Simulation summary

Calculations on V2Si [I4/mcm] with SG4 yield a density of states within about 0.2 eV of the Fermi level of 1.100 states/eV per atom.
With mBEEF, we obtain for ZnRu4Ni2Hf [Amm2] a calculated band gap of 0.00 eV.
With PBEsol, we obtain for Ta2BaO6 [C2/m] a volume of 15.5 Å³/atom.
Calculations on SnCu6Ge [P4/mmm] with PBEsol yield a volume of 13.0 Å³/atom.
Calculations on CoNi3Si4 [R3] (+2% biaxial strain in the (11-20) plane) with HSE06 yield a calculated band gap of 0.00 eV.
Calculations on Fe3Zn2Ge [R-3m] (parallel magnetic moments) with MS-B86bl yield a volume of 13.2 Å³/atom.
With evGW0@PBEsol, we obtain for Bi4SSeTe4 [Cm] a calculated smallest direct gap of 0.983 eV.
Calculations on In2AuAg2Co [P3m1] (with the lattice vectors of CoAg2CuIn2) with r²SCAN yield a density of states within about 0.2 eV of the Fermi level of 0.288 states/eV per atom, a spin polarisation near the Fermi level of -21.24 % and a largest spin moment on one atom of 1.825 μB.
Calculations on ScSb3Se6 [R-3m] ((0001) in-plane biaxial strain of -0.5%) with r²SCAN+rVV10 yield an energy relative to the unstrained cell of 0.469 meV/atom and a mean in-plane stress, positive in tension of -0.525 GPa.
With HSEsol, we obtain for B2SbAs [Cm] (Cm ordered phase, 56% dissimilar pairs) (remark: doubtful: it includes the strain energy of another functional's geometry) an energy relative to the Cm order with 44% unlike pairs of -11.61 meV/atom.
With HSE06+D3(BJ), we obtain for Hf3Se4Te2 [C2/m] (at a pressure of 1 GPa) a calculated band gap of 0.37 eV.
With r²SCAN, we obtain for Ni3Cu3Co2 [Pm] a mean distance from the Cu site to its 12 nearest neighbours of 2.497 Å.